Calculated properties

[r2SCAN+rVV10] NaAlGeSe3 (P2_1/m): electron effective mass along b = 0.16 m_0, me* (5° from [001]) = 0.45 m_0, mn* at 5° to the bc-plane normal = 4.7 m_0